Hf substituting for Y in ThSi2-type yttrium disilicide (space group I41/amd, tetragonal) (1 out of 10) was studied in PET-OMAD-S (machine-learned potential), where its substitution energy equals 1.24 eV.
Within DFT-PBEsol, the (110) surface plane of Ru2CoCuAl4 (space group P4mm, tetragonal) (film thickness 6.3 Å) is found to have an average distance from each atom to its closest neighbor of 2.488 Å, a film thickness measured between the outermost atomic centers of 4.377 Å and a shortest interatomic contact of 2.342 Å.